Simulation summary

Q: What does DFT (LDA) give for TiVO4 (Pmn21) (+6.75% shear strain between [001] and [100])?
A: The total magnetic moment per atom is 0.17 μ_B/atom.

Task: estimate the PBE+U result for monoclinic HfCrF7 (P21).
Answer: total magnetic moment per atom 0.33 μ_B/atom

Q: What does DFT (LDA) give for siderite (FeCO3) (R-3c) (biaxial ε∥ = +2%, (11-20) plane)?
A: The total magnetic moment per atom is 0.80 μ_B/atom.

Q: What does r2SCAN+rVV10 give for CsLiCoF4 (P4/mmm) (at 3 GPa)?
A: The total magnetic moment per atom is 0.00 μ_B/atom.

Task: estimate the DFT-PBE result for tetragonal VLiO2 (I41/amd) (+2.4% uniaxial deformation along [110]).
Answer: total magnetic moment per atom 0.00 μ_B/atom

Q: What does PBE+U give for trirutile Ta2CoO6?
A: The total magnetic moment per atom is 0.33 μ_B/atom.

Q: What does DFT-PBE give for orthorhombic VBiO2Se2 (Cmmm) (with the lattice vectors of BiTaO2Se2)?
A: The total magnetic moment per atom is 0.09 μ_B/atom.

Q: What does AM05 give for Sr2HgOsO6 (Fm-3m)?
A: The total magnetic moment per atom is 0.20 μ_B/atom.

Task: estimate the DFT-PBE result for Co3PtNi3 (R3m) (+2% uniaxial strain along [0001]).
Answer: total magnetic moment per atom 1.03 μ_B/atom

Task: estimate the PBE+U result for monoclinic CdGdO2Br (P21/m).
Answer: total magnetic moment per atom 1.40 μ_B/atom

Q: What does vdW-DF-cx give for orthorhombic Nb2TiHfO8 (C222)?
A: The total magnetic moment per atom is 0.08 μ_B/atom.

Task: estimate the DFT-PBE result for rhombohedral GaTlCo4Fe2 (R-3m).
Answer: total magnetic moment per atom 1.28 μ_B/atom

Q: What does DFT-PBE give for VC (P-6m2) (-2% biaxial strain in the (0001) plane)?
A: The total magnetic moment per atom is 0.26 μ_B/atom.

Q: What does revPBE give for monoclinic TiCrCN (Cm) (under 4.5 GPa)?
A: The total magnetic moment per atom is 0.00 μ_B/atom.

Q: What does DFT-PBEsol give for tetragonal ZrFe2SrO6 (P4/mmm) (under 8 GPa)?
A: The total magnetic moment per atom is 0.33 μ_B/atom.

Q: What does DFT-PBEsol give for orthorhombic VSe (Cmcm) (biaxial ε∥ = +3%, (001) plane)?
A: The total magnetic moment per atom is 0.00 μ_B/atom.

Task: estimate the revPBE result for orthorhombic VBiSe4 (Cmmm) (with the lattice vectors of BiNbSe4).
Answer: total magnetic moment per atom 0.06 μ_B/atom

Task: estimate the DFT-PBE result for HfVO4 (P4/mmm).
Answer: total magnetic moment per atom 0.17 μ_B/atom

Q: What does DFT (LDA) give for rhombohedral Zn4CdCuO6 (R3)?
A: The total magnetic moment per atom is 0.08 μ_B/atom.

Q: What does DFT-PBEsol give for rhombohedral SnFe6LiGe3 (R3m) (biaxial ε∥ = -0.8%, (0001) plane) (remark: doubtful)?
A: The total magnetic moment per atom is 0.85 μ_B/atom.

Q: What does PW91 give for NaTiO2 (R-3m)?
A: The total magnetic moment per atom is 0.14 μ_B/atom.

Q: What does DFT-PBEsol give for tetragonal Pd2PtFe9 (P4/mmm) ((001) plane strained biaxially by +1%, remaining dimensions unchanged)?
A: The total magnetic moment per atom is 2.10 μ_B/atom.

Q: What does PBE+U give for rhombohedral PtNiF6 (R-3)?
A: The total magnetic moment per atom is 0.25 μ_B/atom.
As measured, it has a saturation moment per atom of 0.136 μB (LiSbF6 type, 4.2 K, magnetization vs 1/H).

Q: What does DFT-PBE give for Co4GeBi (P-6m2)?
A: The total magnetic moment per atom is 0.34 μ_B/atom.